Calculations on the reaction Cl* → Cl(g) (desorption of a radical) at a surface Al atom on otherwise uncovered (110) surface of AlSb (one Sb neighbor left uncapped, A$_{cell}$ = 1.61 nm²) with RPBE//r2SCAN+rVV10 (remark: not checked against measurements) yield a desorption energy of 3.00 eV.
Calculations on a surface N atom (bonded to 3 Si; 0.4 Å below the adsorbate-free surface's top heavy atom; one of 2 alike) beside reacted NF3 (split into N (on N) and 3 × F (on Si)) on bare β-Si3N4(0001) (coverage 0.67 per nm²) with r2SCAN+rVV10 (remark: the surface is metastable, as it has a lower form; other products may be lower) yield a shortest bond length N-Si of 1.70 Å and a longest bond length N-Si of 1.90 Å.
Calculations on an F atom (bonded to C; F-C 1.36 Å; one of 2 alike) of intact adsorbed hexafluorobutadiene on clean (10$\bar{1}$0)-oriented GaN surface (1.01 nm⁻² coverage) with PBEsol ΔSCF on r2SCAN+rVV10 geometries (remark: not checked against measurements) yield a core-level F 1s binding-energy shift (relative to F bonded to C in gaseous C4F6, F-C 1.35 Å) of -2.92 eV.
With r2SCAN+rVV10//rev-vdW-DF2, we obtain for the reaction Ti(N(CH3)2)3Cp(g) + 25/8 SiH2I2(g) → TiSi(s) + SiI4(g) + 3 CH3NCH2(g) + 5/2 C2H4(g) + 9/8 SiI2(g) + 17/8 H2(g) (remark: this method missed its lab check, putting depositions too far uphill) an electronic reaction energy of 6.35 eV, a reaction free energy with each gas at 1 bar (200 °C) of 2.10 eV, a reaction free energy with each gas at 1 bar (300 °C) of 1.28 eV and a reaction free energy with each gas at 1 bar (400 °C) of 0.47 eV.
Calculations on the reaction O-Ti(C5H5)(NMe2)2* + NH3 → O-Ti(C5H5)(NH2)(NMe2)* + HNMe2 (co-reactant's ligand exchange; following O-H* + TiCp(NMe2)3 → O-Ti(C5H5)(NMe2)2* + HNMe2; the grafted Ti is bonded to one O of the surface) on OH-terminated α-cristobalite SiO$_2$(101) with 4.9 OH nm⁻² as single silanols (simulation box cross-sectional area: 1.63 nm2) with r2SCAN+rVV10 yield a length of the new Ti-N bond in the product of 1.97 Å and a length of the new H-O bond in the product of 1.01 Å.
Calculations on BAs (F-43m) with a substitutional silicon concentration of 1.1×10²¹ cm⁻³ (3.12% of the arsenic sublattice) (neutral dopants in a periodic supercell, undoped r2SCAN lattice parameters, without SOC) with HSE06 on r2SCAN geometries (remark: not checked against measurements) yield a number of free holes per dopant of 1 and a calculated band gap of the undoped host of 1.820 eV.
With r2SCAN ΔSCF, we obtain for Sr$_{\mathrm{Zr}}$-Ti$_{\mathrm{Zr}}$ in monoclinic zirconium(IV) oxide [P2$_1$/c] (charge -2, atom: Ti with 6 O at 1.78 to 2.19 Å, part of the defect) (remark: such values missed their lab check, which had only other elements) a core-level Ti 2p binding-energy shift (relative to Ti on Zr's site at charge 0) of -0.57 eV, an initial-state part of the Ti 2p shift (relative to Ti on Zr's site at charge 0) of -0.83 eV and a final-state (screening) part of the Ti 2p shift (relative to Ti on Zr's site at charge 0) of 0.26 eV.
With DFT-r2SCAN, we obtain for an O atom (bonded to 1 Ga and 3 Zn; 2.45 Å from the defect) at an O vacancy holding two H (charge 0; as two H on metals; the missing O was bonded to 2 In and 2 Zn; nearest metals In at 2.0 Å, Zn at 2.1 Å, Zn at 2.2 Å, In at 2.9 Å and Ga at 3.1 Å) in amorphous In-Ga-Zn-O (In:Ga:Zn = 1:1:4) (remark: not checked against measurements; a learned potential made the glass; with the core hole its sign may differ) an initial-state O 1s binding-energy shift (relative to its element's mean in the defect-free film) of 0.20 eV and an initial-state O 1s binding-energy shift (relative to the same atom without the defect) of 0.27 eV.
Calculations on gaseous PhCN (name: benzonitrile) with binary-encounter-Bethe (BEB) theory on G0W0 levels//ωB97X-D3(BJ) (remark: not checked against measurements) yield a total electron-impact ionization cross section at 70 eV of 16.2 Å², a total electron-impact ionization cross section at 100 eV of 15.8 Å², a total electron-impact ionization cross section at 200 eV of 12.7 Å², a total electron-impact ionization cross section at 500 eV of 7.48 Å² and a total electron-impact ionization cross section at 1000 eV of 4.55 Å².
With harmonic transition-state theory on RPBE//rev-vdW-DF2, we obtain for the reaction ScI3* → ScI2* + I* on Al/Sc-terminated Al3Sc(111) precovered with 10.3 H per nm² (1.16 nm² cell) (remark: the barrier may be too high, as the path starts above the reactants' lowest state; the saddle has no imaginary mode on a rigid slab; may be too fast, as any rise to the separated fragments isn't counted) a log10 of the forward rate constant in s⁻¹ (200 °C) of 2.1, a log10 of the forward rate constant in s⁻¹ (300 °C) of 3.8, a log10 of the forward rate constant in s⁻¹ (400 °C) of 5.1 and a log10 of the reaction probability per collision from the gas (300 °C, if the layer doesn't block it) of -2.2.
With DFT-HSE06, we obtain for Nb$_{\mathrm{Ge}}$ in diamond-cubic germanium [Fd$\bar{3}$m] (remark: an unsure finite-size correction; unreliable, as a larger cell changes the relaxation energy greatly; this method missed its lab check on levels) a relaxation energy (electron capture at charge 0) of 0.11 eV and a mean phonon energy (electron capture at charge 0) of 21 meV.
With transition-state theory on r2SCAN+rVV10, we obtain for the reaction O-AlMeCl* + H2O → O-AlCl(OH)* + CH4 (co-reactant's ligand exchange; following O-H* + AlMe2Cl → O-AlMeCl* + CH4; the grafted Al is bonded to two O and one OH of the surface) on hydroxylated monoclinic HfO2(001), with 7.6 bridging OH per nm² (1.06 nm² cell) (remark: this method missed its lab check on barriers; the barrier may be largely the molecule's release from another site) a log10 of the rate of crossing the barrier in s⁻¹ (from the gas at 1 Torr, per free site, 300 °C) of 2.8, a log10 of the rate of crossing the barrier in s⁻¹ (from the gas at 1 Torr, per free site, 400 °C) of 2.7, a log10 of the rate constant of crossing the barrier in s⁻¹ (from the adsorbed state, 100 °C) of 0.0, a log10 of the rate constant of crossing the barrier in s⁻¹ (from the adsorbed state, 200 °C) of 2.7, a log10 of the rate constant of crossing the barrier in s⁻¹ (from the adsorbed state, 300 °C) of 4.5 and a log10 of the rate constant of crossing the barrier in s⁻¹ (from the adsorbed state, 400 °C) of 5.7.
With PBEsol on r2SCAN geometries, we obtain for amorphous TaB$_2$ with one Ta atom replaced by K (sample mean, one value per site) (remark: not checked against measurements; a learned potential made the glass) a substitution energy (against bulk K and bulk Ta) of 5.48 eV.
Calculations on interstitial oxygen close to the interface of Al$_2$O$_3$ with the (0001) face of 4H-SiC (0.5 Å into the amorphous Al$_2$O$_3$ from interface 2, the C face, (000$\bar{1}$), of 4H-SiC against Al$_2$O$_3$, bonded to 3 Al at charge 0, bonded to 4 Al at charge -2) with DFT-HSE06 (remark: one site in one model; shallow levels aren't counted; includes a wider rearrangement of the stack; the defect moves or rebonds away from this site; its depth differs with its charge) yield a stable charge with the Fermi level at the VBM of 4H-SiC of 0.00 e and a stable charge with the Fermi level at the CBM of 4H-SiC of -2 e.
Calculations on an unsupported (10$\bar{1}$1) film with a thickness of 2.9 nm, made of titanium [P6$_3$/mmc] (26 atomic layers thick, both Ti surface layers 0.37 Å above the subsurface layer as cut, current in the [11$\bar{2}$$\bar{3}$] direction at 300 K) with PBEsol on rescaled r2SCAN geometries (remark: not checked against measurements; functionals differ widely on its moments) yield a ballistic conductance per width (Fermi level shifted by -0.2 eV) of 13.8 G₀/nm, a ballistic conductance per width (Fermi level shifted by -0.1 eV) of 14.8 G₀/nm, a ballistic conductance per width (Fermi level shifted by +0.1 eV) of 17.5 G₀/nm and a ballistic conductance per width (Fermi level shifted by +0.2 eV) of 18.5 G₀/nm.
With LAK on r2SCAN geometries, we obtain for an In atom (neighbours O at 2.07, 2.12, 2.16, 2.33 and 2.40 Å; H at 1.81 Å; nearest metal Ga at 3.01 Å; 1.81 Å from the defect) at an O vacancy holding one H (charge -1; as H on metal; the missing O was bonded to 2 In and 1 Ga; nearest metals Ga at 1.5 Å, In at 1.8 Å, In at 2.3 Å, Ga at 3.0 Å and Ga at 3.3 Å) in amorphous oxide of In and Ga in the atomic ratio 1:1 (remark: such values missed their lab check, which had only other elements; a learned potential made the glass; it may ionize in a larger cell; metals trap two of the electrons, and in HSE06 such forms are almost never as stable as charge +1; the sign means little, as η is near 1) a quadrupole coupling C_Q of ¹¹⁵In of -190 MHz and a field-gradient asymmetry η of 0.94.
Calculations on AlH$_2$(CH$_3$)* dissociation to AlH$_2$* + CH$_3$* on NiAl(100)-Al with RPBE//rev-vdW-DF2 (remark: this method puts whole depositions too far uphill) yield a reaction energy (each species adsorbed separately) of -0.03 eV.
Calculations on the reaction Rh(EtCp)(CO)2* → Rh(cyclo[C(CHCH3)CHCHCHCH])(CO)2* + H* on Rh(111) precovered with 7.6 CO per nm² (1.57 nm² cell) with harmonic transition-state theory on rev-vdW-DF2 (remark: this method missed its lab check on clean surfaces' barriers; any barrier to entering the layer is left out; may be too fast, as any rise to the separated fragments isn't counted) yield a log10 of the reaction probability per collision from the gas (300 °C, if the layer doesn't block it) of 0.0.
With r2SCAN on r2SCAN+rVV10 geometries, we obtain for one H2O molecule in amorphous-phase As$_2$Se$_3$ (at the migration bottleneck of one glass model, centred 2.07 Å from the nearest atom before gas insertion, tightest contact 2.15 Å from guest H to host Se) (remark: not checked against measurements; a learned potential made the glass; one of the path's saddles is unconfirmed, so the barrier may be too low; a lower path may be missing) a barrier to permeation (highest point of the easiest path through the glass, relative to the free gas) of 0.62 eV and a barrier to diffusion (highest point of the easiest path through the glass, relative to the lowest site) of 0.94 eV.
With RPBE + a Boltzmann size-effect model, we obtain for TiRuP [P$\bar{6}$2m] ((10$\bar{1}$1)-oriented single crystal, current in the (10$\bar{1}$1) plane at 90° to [$\bar{1}$2$\bar{1}$0], completely diffuse boundary scattering at the surfaces) (remark: not checked against measurements; its bulk resistivity comes from a calculation that missed its lab check; the phonons aren't converged; the lattice has imaginary phonons at 295 K in one or more functionals; the mean free path is too short for Boltzmann transport to be reliable) a square-wire resistivity at 295 K (5 nm wide) of 658 μΩ cm, a square-wire resistivity at 295 K (10 nm wide) of 634 μΩ cm and a square-wire resistivity at 295 K (20 nm wide) of 622 μΩ cm.
Calculations on an N atom (in C8H25HfN4; bonded to 2 C and Hf; one of 2 alike) of reacted Hf(NMe2)4 (turned into C8H25HfN4 (with H from the slab, on In and O)) on hydroxylated (111) surface of bixbyite-type In$_2$O$_3$ with a bridging OH coverage of 3.4 nm⁻² (0.56 nm⁻² coverage) with HSE06 ΔSCF on r2SCAN+rVV10 geometries (remark: its lab check passed, but had no case like this; other products may be lower) yield a core-level N 1s binding energy (from the vacuum level of the adsorbate-free surface, calibrated to one measured line) of 401.69 eV.
Calculations on H_i in a-In-W-O (In:W = 5:1) (n = 18 electron-trap sites, E$_F$ = E$_{CBM}$) with DFT-r2SCAN (remark: a learned potential made the glass; not checked against measurements; single trapped electrons weren't searched, and may be lower in hybrids) yield a share of sites whose stable charge is +1 of 100 %.
With r2SCAN with HSE06 band edges, we obtain for Mo$_{\mathrm{Zn}}$ in inverse spinel dizinc stannate [P4$_1$22] (4a site, CN = 6 (O), d$_{avg}$ = 2.13 Å) (remark: a lower state may be missing; less sure for a partly filled d or f shell; an unsure finite-size correction; the host's gap may be too narrow) a transition level above valence band (+4/+3) of 0.75 eV, a transition level below conduction band (+4/+3) of 2.52 eV, a transition level above valence band (+3/+2) of 1.57 eV and a transition level below conduction band (+3/+2) of 1.70 eV.
With HSE06 on r2SCAN geometries, we obtain for an O atom (bonded to 1 Ga and 2 Zn; to 1 Ga and 3 Zn without the defect; 2.14 Å from the defect) at an O vacancy (charge +2; the missing O was bonded to 2 Ga and 2 Zn; nearest metals Zn at 2.1 Å, Ga at 2.2 Å, Ga at 2.5 Å, Zn at 2.6 Å and Zn at 3.1 Å) in amorphous oxide of Ga and Zn in the atomic ratio 1:2 (remark: such values missed their lab check; a learned potential made the glass; includes a lasting rearrangement of the glass) a quadrupole coupling C_Q of ¹⁷O of 4.20 MHz.